First-principles data

When a Zn atom (with a share of the trapped electrons; neighbours O at 1.90, 1.95 and 2.03 Å; nearest metal Zn at 2.58 Å; 2.61 Å from the defect) at an O vacancy holding one H (charge -1; as H on metal; the missing O was bonded to 2 Ga and 2 Zn; nearest metals Ga at 1.8 Å, Ga at 2.2 Å, Zn at 2.4 Å, Zn at 2.6 Å and Zn at 2.9 Å) in non-crystalline In–Ga–Zn oxide with [In]:[Ga]:[Zn] = 1:3:6 is calculated with r²SCAN ΔSCF (remark: not checked against measurements; a learned potential made the glass; metals trap two of the electrons, and in HSE06 such forms are almost never as stable as charge +1; without the cell's charged background, about 0.2 eV higher per unit of positive charge), the Zn 2p core-level shift (CLS) from the mean Zn binding energy in the pristine film is -0.15 eV. When a free-standing 0.51 nm thick (10-10) film of WC (space group P-6m2) (4 atomic layers, unlike faces with the top one C-terminated) is calculated with RPBE on rescaled r²SCAN geometries (remark: not checked against measurements), the per-atom excess energy E_exc vs. bulk (0 K) is 0.905 eV per atom and the energy relative to bulk, normalised to the nominal surface area (T = 0 K) is 3.46 J/m². We ran TASK on interstitial H near the interface of SiO2 on Si(110) (0.0 Å into the Si from interface 2, bonded to 1 O at charge +1, bonded to 1 Si at charge -1) (remark: one site in one model; a metastable level in HSE06; its depth differs with its charge; the same calculation in HSE06 missed its lab check) and found that its +1/0 CTL with respect to the VBM of Si is 0.56 eV. When the reaction N-H* + HfCl4 → N-HfCl3* + HCl on β-Si3N4(0001) with 6.0 × 10¹⁴ cm⁻² OH and 6.0 × 10¹⁴ cm⁻² NH (1.50 nm² cell) is calculated with r²SCAN+rVV10 (remark: this method missed its lab check on barriers; a higher saddle may lie on the way; a lower path may exist; other bonds change too; the slab has a lower form), the transition-state energy relative to the separated reactants is 1.10 eV. We ran optB86b-vdW on antiparallel bilayer PtSe2 sliding from AbC AcB to AbC BaC stacking (under a vertical pressure of 8 GPa, sites lettered from the bottom, anions in capitals) (remark: not checked against measurements; sensitive to the choice of valence shells) and found that its activation energy for interlayer sliding is 97.85 meV per unit cell, its interlayer sliding barrier per unit area is 8.210 meV Å⁻² and its maximum shear stress along the interlayer sliding path is 1895 MPa. When one W atom on free-standing monolayer 1H-MoSe2 with two neighbouring empty Se columns (at its deepest site) is calculated with r²SCAN+rVV10 (remark: a lower state that displaces an atom of the sheet isn't counted), the vertical distance from the sheet midplane is 0.12 Å, the Bader partial charge of tungsten is 0.82 e, the Hirshfeld magnetic moment of W is 0.00 Bohr magnetons, the net spin magnetization is 0 Bohr magnetons, the nearest-neighbor W–Mo distance is 2.45 Å and the nearest-neighbor W–Se distance is 2.52 Å. We ran r²SCAN ΔSCF on r²SCAN+rVV10 geometries on a C atom (bonded to H, 2 C and Ru, and to Ru of the surface) of intact adsorbed (benzene)(1,3-cyclohexadiene)ruthenium on (2×2)-O_hcp/Ru(0001) at θ_O = 0.25 (coverage 0.99 per nm²) (remark: its lab check passed, but had no case like this) and found that its binding energy of the C 1s photoemission line (zero at the Fermi level, calibrated using one measured line) is 284.32 eV. When the Σ83 (735)[11-2] symmetric tilt grain boundary in CsCl-type RhAl is calculated with RPBE (remark: not checked against measurements), the work of separation into two free surfaces is 2.46 J/m². When an As atom (bonded to 3 H, and to Ru of the surface) of intact adsorbed AsH3 on pristine RuAl (110) facet (coverage 1.00 per nm²) is calculated with PBEsol ΔSCF on r²SCAN+rVV10 geometries (remark: not checked against measurements; at best metastable, as a reacted form is lower), the ΔE_B(As 3d5/2) relative to As bound to 3 H in AsH3(g), with the adsorbate-free work function φ added to the Fermi-referenced E_B is -1.75 eV. When the initial uptake of (cyclopentadienyl)trimethoxohafnium after the inhibitor acetylacetone (enol) (100 Pa; a full layer wherever it stays) on clean W(110) vs. a-Si3N4 bearing 4.3 NH2/nm² and 4.3 NH/nm² (precursor at 10 Pa) is calculated with transition-state theory on r²SCAN+rVV10 (no better than guessing on published processes) (remark: this method missed its lab check on sticking probabilities; first steps on ideal surfaces, not a film's selectivity; one patch of a glass that a learned potential made; the slab has a lower form; this approach missed its lab check on selectivity; uptake on W(110) is rough), the base-10 logarithm of the uptake rate on W(110) relative to Si3N4 at 150 °C is -14.5, the base-10 logarithm of the uptake rate on W(110) relative to Si3N4 at 250 °C is -12.7 and the base-10 logarithm of the uptake rate on W(110) relative to Si3N4 at 350 °C is -11.1. When a Zn atom (bonded to 4 O; 3.33 Å from the defect) at an O vacancy (charge 0; the missing O was bonded to 3 Ga; nearest metals Ga at 1.7 Å, Ga at 1.9 Å, Ga at 2.4 Å, Ga at 2.8 Å and Zn at 3.3 Å) in a-InGaZnO4 cooled at a rate of 3 × 10¹² K/s is calculated with HSE06 on r²SCAN geometries (remark: such values missed their lab check; a learned potential made the glass), the C_Q (e²qQ/h) of ⁶⁷Zn is 17.3 MHz. When the reaction Ti(NH)I4* + H* → Ti(NH)I3* + HI* on N/Ti-terminated TiN(100) is calculated with RPBE//rev-vdW-DF2 (remark: the barrier may be too low, as DFT didn't follow the whole path), the E_a relative to separately adsorbed reactants is 1.22 eV. We ran rev-vdW-DF2 on W_4 cluster on the bare buckled-dimer Si(100) surface in its p(2×2) cell (lowest form found, unreacted with the surface) (remark: the same calculation in r2SCAN+rVV10 missed its lab check; an atom lies within the surface; a much lower form may have been missed; rests on an intact structure that is metastable against reacting with the surface; the flat form isn't level) and found that its E_f/atom, referenced to the bulk metal is 1.83 eV, its E_b/n relative to isolated gas-phase atoms (positive = bound) is 6.91 eV and its energy cost of dividing into two surface-bound clusters with 2 and 2 atoms is 2.17 eV. We ran rev-vdW-DF2 on Al(C2H5)2(ads) → Al(C2H5)(ads) + C2H5(ads) on mixed-terminated (Al/Co) CoAl(110) (remark: this method puts whole depositions too far uphill) and found that its surface reaction energy ΔE, each adsorbate in its own cell is -0.44 eV. We ran rev-vdW-DF2//r²SCAN+rVV10 on the reaction C4H12NSi* + H2O → C4H13NOSi + H* at a full inhibitor layer of bis(dimethylamino)dimethylsilane (bound by SiMe2(NMe2)2 + H* → SiC4H12N* + C2H7N; 2.1 per nm²) on amorphous SiO2 surface with an OH density of 4.1 nm⁻² (1.45 nm² cell) (remark: r2SCAN+rVV10 missed its lab check on layers' densities and losses; one patch of a glass that a learned potential made; the slab has a lower form) and found that its E_TS − E_IS, with the adsorbed state as initial state (IS) is 1.48 eV, its transition-state energy relative to the separated reactants is 0.85 eV, its reaction energy before product desorption, relative to the separated reactants is -0.14 eV, its ΔE_rxn (separated reactants → separated products) is 0.41 eV and its gaseous product desorption energy is 0.55 eV. When Ti on the Al site (Ti_{Al}) in cubic AlP (with the pure elements as reservoirs) is calculated with HSE06 (remark: a hybrid suits this metal reservoir poorly; not checked against measurements), the ΔH_f (E_F = E_VBM + E_g/2) is 0.63 eV, the defect charge state q (E_F at midgap) is 0.00 e, the defect formation energy of the +1 charge state for E_F at the valence band edge is -0.35 eV, the defect formation energy of the 0 charge state for E_F at the valence band edge is 0.63 eV and the defect formation energy of the -1 charge state for E_F at the valence band edge is 2.75 eV. When the reaction O2* → 2 O* on Si-terminated tetragonal MoSi2(112) precovered with 12.1 O per nm² (1.24 nm² cell) is calculated with harmonic transition-state theory on rev-vdW-DF2 (remark: this method missed its lab check on clean surfaces' barriers; the surface itself rearranges; it may split as it lands; the layer has a lower arrangement that the search missed; the layer rearranges into a higher form than its reference, and a lower one may exist; may include a further rebuilding of the surface; the path may rise further; only an estimate, as no saddle converged), the log₁₀ of the forward rate constant k_f (s⁻¹) at 200 °C is 5.1, the log₁₀ of the forward rate constant k_f (s⁻¹) at 300 °C is 6.6 and the log₁₀ of the forward rate constant k_f (s⁻¹) at 400 °C is 7.6. We ran harmonic transition-state theory on optB88-vdW//rev-vdW-DF2 on the reaction CH2CC* → CHCC* + H* on Ni-terminated δ-Ni2Si(100) (axes b < a < c) (remark: the same calculation in rev-vdW-DF2 missed its lab check on barriers) and found that its log₁₀ of the forward rate constant k_f (s⁻¹) at 200 °C is 3.8, its log₁₀ of the forward rate constant k_f (s⁻¹) at 300 °C is 5.4, its log₁₀ of the forward rate constant k_f (s⁻¹) at 400 °C is 6.6 and its log10 of the backward rate constant in site⁻¹ s⁻¹ at 300 °C and unit coverages is 8.3. We ran r²SCAN-D4//ωB97X-D3(BJ) on the gas-phase dissociative ionization e⁻ + Zn(OMe)2 → Zn(OMe)⁺ + OCH3 + 2 e⁻ (remark: not checked against measurements) and found that its E_th (thermochemical, 0 K) is 11.80 eV. We ran r²SCAN on r²SCAN+rVV10 geometries on an O atom (in CO; bonded to C) of the adsorbed product of the step Mo(CO)6 → Mo(CO)5* + CO* on clean (111) surface of aluminum (coverage 0.91 per nm²) (remark: the product may have lower forms) and found that its ground-state partial charge on O from Bader analysis is -1.10 e, its Bader charge on core-ionised O, counting the hole's positive charge is -0.72 e and its number of electrons gained by the adsorbate on core-hole formation from Bader analysis, which overestimates the charge transfer is 1.14. We ran PBE0-D3(BJ)/SMD//B3LYP-D4 on the splitting of the Si–Si linkage in SiH2(SiH3)-SiH3 (a molecular model of silicon) by the combined action of HF and ethanoic acid in water (3 further explicit waters, etchant at 1 mol/L, its parts already together, associative path) (remark: this method missed its lab check) and found that its complexation free energy at 25 °C (reactant complex minus separated reactants) is 35.2 kJ/mol, its ΔG_IM relative to the sum of the isolated reactants (adduct intermediate, T = 25 °C) is 83.9 kJ/mol, its free energy of the second transition state (Si–Si bond breaking with hydrogen transfer) with respect to the isolated reactants at 25 °C is 108.6 kJ/mol and its G_rel of the product complex (25 °C, reference: infinitely separated reactants) is -26.9 kJ/mol. We ran RPBE on rev-vdW-DF2 geometries on lone Re atom on a substrate-free pristine 1H-TaS2 single layer (remark: the same calculation in r2SCAN+rVV10 missed its lab check; a second code binds it more weakly) and found that its adsorption energy at the most stable site, relative to the isolated atom (positive = bound) is 5.11 eV and its energy at the top of the pass-through barrier, relative to the atom far from the sheet is -2.29 eV. When tetrakis(tert-butoxo)hafnium adsorbed on bare molybdenum(110) (1.54 nm² cell, gas at 10 Pa) is calculated with transition-state theory on rev-vdW-DF2//r²SCAN+rVV10 (remark: this method missed its lab check on desorption), the lg θ_eq for molecular adsorption at 250 °C, with no reactions considered is 0.0. When Ir(cyclo[CCH2CH2CHCHCH2CH2CH])(EtCp) adsorbed on Ir(111) is calculated with rev-vdW-DF2, the q_ads (Bader) is 0.01 e, the Δφ on adsorption at 1.61 nm² per adsorbate is -1.37 eV and the highest harmonic vibrational frequency of the adsorbate is 3063 cm-1.